{"compound": "BaCo2As2", "space_group": "I4/mmm", "method": "r2SCAN+rVV10", "total magnetic moment per atom [μB/atom]": 0.15}
{"compound": "Ge2 Ir3 La1", "space_group": "P6/mmm, no. 191", "method": "PBE", "mean density of states in a window of roughly ±0.4 eV centred on EF [states/eV per atom]": 0.333}
{"compound": "IrCoSi2", "space_group": "P21", "system": "(001) surface, 9.3 Å film", "method": "PBE", "work function [eV]": 4.65}
{"compound": "Ge2 Ti1 V1", "space_group": "Imm2, no. 44", "method": "PET-MAD-S 1.6 (machine-learned potential)", "remark": "doubtful: it relaxed to a cell whose proportions differ from the given one's by over 8%; without LO-TO splitting", "maximum zone-center phonon frequency (no LO-TO splitting) [cm⁻¹]": 329}